First-principles data

Crystal & Space group & System & Method & Result \\
\hline
orthorhombic Ta3Al5 & Pmmm & -2% biaxial strain in the (001) plane & DFT (PBE) & density of states within about 0.2 eV of the Fermi level 0.461 states/eV per atom; energy relative to the unstrained cell 10.09 meV/atom; mean in-plane stress, positive in tension -5.056 GPa \\
CrMoN2 & Pmm2 & - & DFT (PBE) & density of states within about 0.2 eV of the Fermi level 0.655 states/eV per atom; mean Fermi velocity 3.358 10⁵ m/s \\